Computed values

At the BEEF-vdW on rescaled rev-vdW-DF2 geometries level, substitutional Ru at the Si site 4.4 Å below the Co/Si-terminated CoSi(100) surface (remark: the same calculation in rev-vdW-DF2 missed its lab check on pure metals; the clean slab may be magnetic) shows an E$_{sub}$ (Ru replacing Si, solid Ru and Si as references) of 2.68 eV.
At the a collision-limit estimate on PBE0-D3(BJ) level, the gas-phase reaction As(NEt2)3 → As(NEt2)2 + NEt2 (remark: not checked against measurements) shows a log10 k$_∞$ (s⁻¹), upper bound, 200 °C of -2.6, a log10 k$_∞$ (s⁻¹), upper bound, 300 °C of 1.5 and a log10 k$_∞$ (s⁻¹), upper bound, 400 °C of 4.4.